Simulation summary

According to DFT (LDA), LaCoSi in P4/nmm has an average DOS within approximately ±0.2 eV of the Fermi level of 0.628 states/eV per atom, a spin polarization near the Fermi level of 21.01 % and a largest single-site spin moment (m_max) of 0.316 μ_B.